{"compound": "tetragonal barium titanium oxide", "space_group": "P4mm", "system": "rhodium replacing barium", "method": "HSE06", "remark": "the perfect host is probably unstable at 0 K", "zero phonon line (hole capture at charge 0) [eV]": 1.86, "relaxation energy (hole capture at charge 0) [eV]": 1.79, "mean phonon energy (hole capture at charge 0) [meV]": 42, "classical barrier to nonradiative capture (hole capture at charge 0) [eV]": 0.00}
{"compound": "rutile SnO2", "space_group": "P42/mnm", "system": "Pt on Sn's site", "method": "HSE06", "zero phonon line (electron capture at charge +1) [eV]": 2.04, "relaxation energy (electron capture at charge +1) [eV]": 0.71, "mean phonon energy (electron capture at charge +1) [meV]": 83, "lower bound on the Huang Rhys factor (electron capture at charge +1)": 8.6, "classical barrier to nonradiative capture (electron capture at charge +1) [eV]": 0.62, "emission peak if radiative (electron capture at charge +1) [eV]": 1.33}